bare, unpassivated amorphous InGaZnO4, surface In atom (bonded to 3 O, and to C of the adsorbate; 0.5 Å below the adsorbate-free surface's top heavy atom) beside reacted ZnEt2 (split into C2H5Zn (on O) and C2H5 (on In)), adsorbed at an areal density of 0.86/nm² by r2SCAN+rVV10 (remark: one small patch, and a learned potential made the glass; other products may be lower) → shortest bond length In-O 2.08 Å, longest bond length In-O 2.11 Å, bond length In-C (to the adsorbate) 2.16 Å